DFT results

Calculations on the (110) surface of Hf3SiO8 (P-43m) (ending in 2 O over 2 Hf, from the bulk band edges) with DFT-r2SCAN yield an ionization potential of 7.1 eV.